CdSbTl (Pnma), (010) facet, 4.9 Å slab / vdW-DF-C09 / ionization potential: 3.81 eV
Pd4Pt5 (I4/mmm) / EAM (force field) / Hill-averaged shear modulus GH: 64.18 GPa / Hill Young's modulus EH: 178.4 GPa / elastic constant C11: 364.6 GPa / elastic constant C12: 200.6 GPa / elastic constant C13: 242.0 GPa / elastic constant C33: 329.9 GPa
Mn3N2 (manganese(II) nitride) (I4/mmm) / PBEsol+DMFT / largest persistent d-electron local moment in the paramagnet: 2.869 μB / largest instantaneous d-shell magnetic moment: 3.233 μB
AlCTa2 (R3m), neutral tantalum self-interstitial, relative to the pure elements, supercell of 28 atoms / mBEEF (remark: doubtful: it includes the strain energy of another functional's geometry) / formation enthalpy: 2.90 eV
Ta7Nb5Cr4 (P-43m) / LAK / calculated bandgap: 0.00 eV
Cs3ZnH5 (I4/mcm), Hg substituting for Zn, 1 in 4 / DFT (r2SCAN) / substitution energy: 0.89 eV
Pt6TiY (P4/mmm), neutral platinum vacancy (next to 8 Pt, 2 Ti and 2 Y), relative to the pure elements, supercell of 32 atoms / DFT (r2SCAN) / formation enthalpy: 2.02 eV
CrF6Na (Fm-3m), (001) facet, 12.2 Å slab / DFT-PBEsol / net magnetic moment μ: 0.12 μB per atom
Ag3GeS4 (Pmn21) / DFT (r2SCAN) / formation energy per atom: -0.25 eV/atom
Nb3S6Sn (P6322), antimony replacing niobium (site 2 of 2), substituted fraction x = 1/12 / DFT (r2SCAN) / substitution energy: 5.22 eV
Ir4Mo3Ni2W3 (Imm2) / r²SCAN+rVV10 (remark: doubtful: it includes the strain energy of another functional's geometry) / formation energy per atom: -0.02 eV/atom
AlAu2La2 (P4/mbm), (101) facet, 10.8 Å slab / r²SCAN+D3(BJ)+SOC (remark: doubtful: it includes the strain energy of another functional's geometry) / surface energy σ: 1.24 J/m²